Simulation summary

| crystal | symmetry | system | functional | remark | result | experimental value |
|---|---|---|---|---|---|---|
| GdVO$_{4}$ | P4/nbm | 300 K | r2SCAN meta-GGA | - | lattice thermal conductivity within one 100 nm grain (a) 4.7 W/(m K); lattice thermal conductivity within one 100 nm grain (b) 4.7 W/(m K); lattice thermal conductivity within one 100 nm grain (c) 4.9 W/(m K) | - |
| PtCr$_{2}$O$_{6}$ | Pnnm | 300 K | r2SCAN+U | - | lattice thermal conductivity (a) 18 W/(m K); lattice thermal conductivity (b) 36 W/(m K); lattice thermal conductivity (c) 31 W/(m K) | - |
| KSbO$_{2}$ | C2/c | electrons in the conduction band | HSE06+SOC | - | Seebeck coefficient at 300 K (doping 1e+18 per cm³) -437 μV/K; Seebeck coefficient at 300 K (doping 1e+19 per cm³) -243 μV/K; Seebeck coefficient at 300 K (doping 1e+20 per cm³) -85 μV/K | - |
| Li2NiO2 | Immm | electrons | r2SCAN+U+SOC | - | Seebeck coefficient at 600 K (doping 1e+18 per cm³) -739 μV/K; Seebeck coefficient at 600 K (doping 1e+19 per cm³) -541 μV/K; Seebeck coefficient at 600 K (doping 1e+20 per cm³) -345 μV/K; Seebeck coefficient at 600 K (doping 1e+21 per cm³) -164 μV/K | - |
| Li6TeO6 | R-3 | - | r2SCAN meta-GGA | - | strongest infrared line 479 cm-1; strongest infrared line's intensity 1751 km/mol; total infrared intensity 7043 km/mol; highest polar longitudinal frequency 768 cm-1 | - |
| Cd$_{2}$ZnTe$_{3}$ | Cc | - | HSE06+SOC | - | undoped conductivity over relaxation time (900 K) 0.00044 ×10¹⁸ per Ω m s | - |
| RbHo$_{2}$Cu$_{3}$S$_{5}$ | Cmcm | - | r2SCAN meta-GGA | - | rms displacement at 298 K (Cu, a) 0.109 Å; rms displacement at 298 K (Cu, b) 0.124 Å; rms displacement at 298 K (Cu, c) 0.195 Å; rms displacement at 298 K (S, a) 0.085 Å; rms displacement at 298 K (S, b) 0.088 Å; rms displacement at 298 K (S, c) 0.091 Å | - |
| CsGdCdSe$_{3}$ | Cmcm | - | r2SCAN+rVV10 and HSE06 | - | strongest infrared line 116 cm-1; strongest infrared line's intensity 337 km/mol; total infrared intensity 942 km/mol; highest polar longitudinal frequency 218 cm-1 | - |
| BaLaGaS$_{4}$ | P2$_{1}$/m | positive charge carriers (holes) | r2SCAN+SOC | - | highest power factor over relaxation time (300 K) 9.9 ×10¹⁰ W/(m K² s); highest power factor over relaxation time (600 K) 21 ×10¹⁰ W/(m K² s); highest power factor over relaxation time (900 K) 30 ×10¹⁰ W/(m K² s) | - |
| VAl$_{10}$ | Fd-3m | - | r2SCAN meta-GGA | - | rms displacement along one axis at 0 K (V) 0.037 Å; rms displacement along one axis at 0 K (Al) 0.056 Å | - |
| BeAl2O4 | Pnma | at 300 K | r2SCAN meta-GGA | - | lattice thermal conductivity (a) 20 W/(m K); lattice thermal conductivity (b) 30 W/(m K); lattice thermal conductivity (c) 34 W/(m K) | thermal conductivity 0.23 W/(cm K) (olivine, single crystal), thermal conductivity 0.23 W/(cm K) (alexandrite, 300 K) |
| Sr$_{2}$OTe | P4/nmm | electrons in the conduction band | HSE06+SOC | - | Seebeck coefficient at 600 K (doping 1e+18 per cm³) -472 μV/K; Seebeck coefficient at 600 K (doping 1e+19 per cm³) -278 μV/K; Seebeck coefficient at 600 K (doping 1e+20 per cm³) -110 μV/K | - |
| LiCrW$_{2}$O$_{8}$ | C2/c | - | r2SCAN+U and HSE06 | - | strongest infrared line 757 cm-1; strongest infrared line's intensity 2661 km/mol; total infrared intensity 14027 km/mol; highest polar longitudinal frequency 938 cm-1 | - |
| MnAlCr$_{4}$S$_{8}$ | F-43m | 600 K | r2SCAN meta-GGA | - | median free path (heat carriers) 52 nm; median speed (heat carriers) 3.2 km/s; median lifetime (heat carriers) 14 ps | - |
| KBrF$_{4}$ | I4/mcm | - | r2SCAN meta-GGA | - | rms displacement along one axis at 0 K (K) 0.064 Å; rms displacement along one axis at 0 K (Br) 0.047 Å; rms displacement along one axis at 0 K (F) 0.078 Å | - |
| Cu$_{2}$FeSn$_{3}$S$_{8}$ | R-3m | 300 K | r2SCAN meta-GGA | - | lattice thermal conductivity 3.5 W/(m K); isotopically pure lattice thermal conductivity 3.6 W/(m K); lattice thermal conductivity in 100 nm grains 2.1 W/(m K); lattice thermal diffusivity 1.9 mm²/s; isochoric heat capacity 1.90 MJ/(m³ K); heat capacity weighted anharmonic linewidth percent of frequency 3.3 | - |
| Ba$_{2}$FeUO$_{6}$ | Fm-3m | - | r2SCAN+U | - | highest phonon frequency 740 cm-1; mean phonon frequency 265 cm-1; Debye temperature of the mean phonon frequency 508 K; widest phonon gap 139 cm-1; zero point energy 49.2 meV/atom; isochoric specific heat at 298 K 0.319 J/(g K) | - |
| Mg$_{5}$ZnO$_{6}$ | C2/m | - | r2SCAN meta-GGA | - | strongest Raman line 528 cm-1; strongest Raman line percent of area 18; strongest Raman line efficiency 3.1 ×10⁻⁹ per cm per sr; total Raman efficiency 17 ×10⁻⁹ per cm per sr; mean electronic permittivity 3.23 | - |
| K2ZnP2O7 | P42/mnm | at 300 K | r2SCAN meta-GGA | - | frequency below which heat is carried (50%) 47 cm-1; frequency below which heat is carried (90%) 149 cm-1 | - |
| BiAuSeS | R3m | electrons | r2SCAN+SOC | The undoped crystal's own electrons and holes change the coefficient by 10 μV/K or more up to 10¹⁹ per cm³ at 600 K and up to 10¹⁹ at 900 K, and the second set's often at heavier doping and lower temperature too. Those values hang on the gap, and on giving electrons and holes the same relaxation time. r2SCAN usually makes a gap too narrow. HSE06 gives these bands a gap of 0.71 eV | Seebeck coefficient at 600 K (doping 1e+18 per cm³) -167 μV/K; Seebeck coefficient at 600 K (doping 1e+19 per cm³) -238 μV/K; Seebeck coefficient at 600 K (doping 1e+20 per cm³) -103 μV/K | - |
| Zn$_{2}$Si$_{2}$AsP$_{3}$ | C2 | - | r2SCAN meta-GGA | - | largest longitudinal e 0.09 C/m²; largest longitudinal d 0.6 pC/N; largest shear d 1.6 pC/N; size of hydrostatic d 0.3 pC/N; largest longitudinal g 5.8 mV m/N; largest thickness coupling k2 0.0 % | - |
| Ca$_{5}$MgSe$_{6}$ | C2/m | 300 K | r2SCAN+rVV10 | - | frequency below which heat is carried (50%) 60 cm-1; frequency below which heat is carried (90%) 127 cm-1 | - |
| Pr$_{2}$MoC$_{2}$ | P4$_{2}$/mnm | - | r2SCAN meta-GGA | - | superconducting temperature at other mu star without 4f moments (0.10) 3.0 K; superconducting temperature at other mu star without 4f moments (0.16) 0.88 K | - |
| In$_{4}$As$_{3}$P | P-43m | positive charge carriers (holes) | HSE06+SOC | - | Seebeck coefficient at 900 K (doping 1e+18 per cm³) 202 μV/K; Seebeck coefficient at 900 K (doping 1e+19 per cm³) 424 μV/K; Seebeck coefficient at 900 K (doping 1e+20 per cm³) 246 μV/K; Seebeck coefficient at 900 K (doping 1e+21 per cm³) 108 μV/K | - |